DFT results

* tetragonal Al2CuMo [P4/mmm], +1.2% biaxial strain parallel to (100): PET-MAD-S 1.6 (machine-learned potential) total energy per atom referenced to zero strain 2.481 meV per atom, average of the two in-plane principal stresses (tension taken as positive) 2.101 GPa
* SiGe [P-6m2], -1.5% biaxial strain in the (10-10) plane: PET-MAD-S 1.6 (machine-learned potential) total energy per atom referenced to zero strain 4.823 meV per atom, average of the two in-plane principal stresses (tension taken as positive) -2.534 GPa
* monoclinic NbLa2LiO6 [P2_1/c], +0.5% uniaxial strain parallel to [001]: PET-MAD-S 1.6+D3(BJ) (machine-learned potential) total energy per atom referenced to zero strain 0.143 meV per atom, σ (uniaxial, tension positive) 0.739 GPa
* monoclinic ordered Ga0.875Al0.125As0.25Sb0.75 [Pm], +1.6% biaxial strain parallel to (001): r2SCAN meta-GGA total energy per atom referenced to zero strain 3.701 meV per atom, average of the two in-plane principal stresses (tension taken as positive) 1.349 GPa
* tetragonal AgZr2Hf [P4/mmm], -2% biaxial strain parallel to (110): PET-MAD-S 1.6 (machine-learned potential) total energy per atom referenced to zero strain 5.833 meV per atom, average of the two in-plane principal stresses (tension taken as positive) -2.198 GPa
* W2Ir4CuNi [P4/nmm], -1.5% biaxial strain in the (001) plane: PET-OMAD-S (machine-learned potential) total energy per atom referenced to zero strain 8.030 meV per atom, average of the two in-plane principal stresses (tension taken as positive) -6.522 GPa
* orthorhombic ordered Ba0.5Ca0.5TiO3 [Amm2], (010)-plane biaxial strain: +3%, cell clamped out of plane: MACE-MPA-0 (machine-learned potential) total energy per atom referenced to zero strain 18.91 meV per atom, average of the two in-plane principal stresses (tension taken as positive) 7.189 GPa
* quaternary Heusler MnFeCoGa [F-43m], +1.5% biaxial strain in the (001) plane: MACE-MPA-0 (machine-learned potential) total energy per atom referenced to zero strain 2.757 meV per atom, average of the two in-plane principal stresses (tension taken as positive) 2.498 GPa
* rhombohedral barium bismuth oxide, -1% uniaxial strain parallel to [0001]: r2SCAN meta-GGA total energy per atom referenced to zero strain 0.788 meV per atom, σ (uniaxial, tension positive) -1.326 GPa
* LaAuCuGa2 [P4/nmm], +1% biaxial strain in the (001) plane: SevenNet-l3i5 (machine-learned potential) total energy per atom referenced to zero strain 0.882 meV per atom, average of the two in-plane principal stresses (tension taken as positive) 0.702 GPa
* orthorhombic Co5W [Cmmm], +1.2% biaxial strain parallel to (001): MACE-MPA-0 (machine-learned potential) total energy per atom referenced to zero strain 3.357 meV per atom, average of the two in-plane principal stresses (tension taken as positive) 3.795 GPa
* rhombohedral MgPb3Se4 [R-3m], +1.5% strain along the [1-100] axis, no transverse cell relaxation: GFN1-xTB (tight binding) total energy per atom referenced to zero strain 1.906 meV per atom, σ (uniaxial, tension positive) 1.634 GPa
* rhombohedral AlMgAg2Sc4 [R-3m], +2.25% strain along the [11-20] axis, no transverse cell relaxation: PET-OMat-S (machine-learned potential) total energy per atom referenced to zero strain 3.885 meV per atom, σ (uniaxial, tension positive) 2.592 GPa
* NbW8 [I4/mmm], +3% biaxial strain in the (001) plane, other dimensions held: MACE-MPA-0 (machine-learned potential) total energy per atom referenced to zero strain 65.47 meV per atom, average of the two in-plane principal stresses (tension taken as positive) 19.64 GPa
* orthorhombic Pd2CeCaAs2 [Pmma], -0.8% uniaxial strain parallel to [001]: PET-OMat-S (machine-learned potential) total energy per atom referenced to zero strain 0.406 meV per atom, σ (uniaxial, tension positive) -0.788 GPa
* Cu2HgSnTe4 [I-42m], -1.5% biaxial strain in the (100) plane: PET-MAD-S 1.6+D3(BJ) (machine-learned potential) total energy per atom referenced to zero strain 1.963 meV per atom, average of the two in-plane principal stresses (tension taken as positive) -0.724 GPa
* orthorhombic SnPbS2 [Amm2], -1% biaxial strain parallel to (001): r2SCAN+rVV10 total energy per atom referenced to zero strain 2.047 meV per atom, average of the two in-plane principal stresses (tension taken as positive) -1.343 GPa
* monoclinic ordered Zr0.5Ti0.5S0.5Se1.5 [Pm], +1.5% strain along the [001] axis, no transverse cell relaxation: r2SCAN+rVV10 total energy per atom referenced to zero strain 1.800 meV per atom, σ (uniaxial, tension positive) 1.828 GPa
* orthorhombic Lu2Ba2O5 [Ima2], -0.75% biaxial strain parallel to (100): r2SCAN meta-GGA total energy per atom referenced to zero strain 1.304 meV per atom, average of the two in-plane principal stresses (tension taken as positive) -1.683 GPa
* LaYAl2O6 [Imm2], -1.6% uniaxial strain along [100]: DFT (PBEsol) total energy per atom referenced to zero strain 2.996 meV per atom, σ (uniaxial, tension positive) -5.543 GPa
* monoclinic Ni2PtCoSi4 [Pm], +2% uniaxial strain parallel to [100]: GFN1-xTB (tight binding) (remark: doubtful: it relaxed to a cell whose proportions differ from the given one's by over 8%) total energy per atom referenced to zero strain 2.019 meV per atom, σ (uniaxial, tension positive) 2.343 GPa
* MgNi2Te3 [P6322], -1.6% biaxial strain in the (0001) plane: PET-OMat-S (machine-learned potential) total energy per atom referenced to zero strain 2.816 meV per atom, average of the two in-plane principal stresses (tension taken as positive) -1.317 GPa
* W3Si2 [P4/mbm], -2% biaxial strain in the (001) plane: PET-OMat-S (machine-learned potential) total energy per atom referenced to zero strain 8.760 meV per atom, average of the two in-plane principal stresses (tension taken as positive) -4.903 GPa
* tetragonal Ni4Y2MgSi3 [P-4m2], (110)-plane biaxial strain: +1.5%, cell clamped out of plane: SevenNet-l3i5 (machine-learned potential) total energy per atom referenced to zero strain 5.710 meV per atom, average of the two in-plane principal stresses (tension taken as positive) 3.790 GPa
* monoclinic Ta2VTiHfC5 [Pm], +1.6% biaxial strain parallel to (001): MACE-MPA-0 (machine-learned potential) total energy per atom referenced to zero strain 9.871 meV per atom, average of the two in-plane principal stresses (tension taken as positive) 8.922 GPa
* CsKAu2Cl8 [C2], +3% shear strain between [010] and [001]: r2SCAN meta-GGA total energy per atom referenced to zero strain 0.737 meV per atom, shear stress 0.254 GPa
* Hg5SeTe4 [I-4m2], +1.8% shear strain between [001] and [110]: r2SCAN meta-GGA total energy per atom referenced to zero strain 0.667 meV per atom, shear stress 0.349 GPa
* tetragonal tungstic oxide [P4/ncc], +0.75% uniaxial strain parallel to [001]: DFT (PBEsol) (remark: doubtful: the reference from which the result counts may be unsound) total energy per atom referenced to zero strain -0.938 meV per atom
* Co2NiAl [Fm-3m], -1.6% uniaxial strain along [111]: SCAN (remark: doubtful) total energy per atom referenced to zero strain 3.929 meV per atom, σ (uniaxial, tension positive) -6.434 GPa
* Ag5F4I [I4/m], +2.25% biaxial strain in the (001) plane, other dimensions held: DFT (PBEsol) total energy per atom referenced to zero strain 7.422 meV per atom, average of the two in-plane principal stresses (tension taken as positive) 3.121 GPa
* monoclinic GaCuTeS [Cc], (001)-plane biaxial strain: +2%, cell clamped out of plane: PET-MAD-S 1.6 (machine-learned potential) total energy per atom referenced to zero strain 7.479 meV per atom, average of the two in-plane principal stresses (tension taken as positive) 2.524 GPa
* trigonal ordered Mg0.2Hg0.8S [P3m1], -3% strain along the [1-100] axis, no transverse cell relaxation: MACE-MPA-0 (machine-learned potential) total energy per atom referenced to zero strain 5.207 meV per atom, σ (uniaxial, tension positive) -2.122 GPa